| crystal | space group | case | functional | remark | result |
|---|---|---|---|---|---|
| Sr2CaLaTe4 | P2/m | - | r²SCAN | - | DOS within ~0.4 eV of E_F 0.351 states/eV per atom; G_Hill 24.62 GPa; polycrystalline Young's modulus (Hill) 61.61 GPa; Poisson's ratio (Voigt–Reuss–Hill average) 0.251; polycrystalline P-wave velocity 3.816 km/s; S-wave velocity of the polycrystalline material 2.200 km/s |
| InGa5S6 | P3m1 | lead-on-indium substitution, 1 in 4 | r2SCAN+rVV10 | doubtful: the moment doesn't fit the electron count, so bands are partly filled on this k-mesh | calculated largest energy gap near the Fermi level 0.396 eV; calculated energy of the lowest unoccupied state relative to the highest occupied state 0.000 eV |
| CaNi2Ga | P63/mmc | - | LDA | - | calculated band gap 0.00 eV |
| Cd5S2Se3 | I-4m2 | (100) surface, 8.5 Å film | PBEsol | - | surface energy per unit area 0.36 J m-2 |
| Zr3Co8Ni | Cm | - | r²SCAN | - | DOS within ~0.4 eV of E_F 1.010 states/eV per atom; spin polarization around the Fermi energy -48.24 %; highest spin magnetic moment among all atomic sites 1.762 Bohr magnetons |
| YbHg (110) surface | Pm-3m | 10.4 Å film | r²SCAN | - | nearest-neighbor distance averaged over all atoms 3.160 Å; film thickness t from the outermost nuclear positions 7.863 Å; smallest interatomic separation 3.148 Å |
| hexagonal Sb2Te | - | selenium-on-tellurium substitution (6-fold site), 1 in 12 | rVV10 | doubtful | DOS within ~0.4 eV of E_F 0.162 states/eV per atom |
| Hf5Ge3 | P63/mcm | ruthenium-on-hafnium substitution (15-fold site), 1 in 20 | r²SCAN | - | substitution energy E_sub 1.76 eV |
| FeCr2S4 (001) surface | C2/m | 10.2 Å film | HSEsol | doubtful: this k-mesh is coarse for a metal | electron work function 5.24 eV |
| Mn3Al3Si2Ge | Fmm2 | - | TM | doubtful: the cell isn't fully relaxed | formation energy from the elements -0.44 eV atom⁻¹ |
| CaBi2O4 (001) surface | C2/m | 12.2 Å film | WC | doubtful: it includes the strain energy of another functional's geometry | surface energy per unit area 0.33 J m-2 |
| HfCoPtIn | R3m | neutral indium vacancy defect, 32-atom cell, from the pure elements | PBEsol | - | energy of formation 2.85 eV |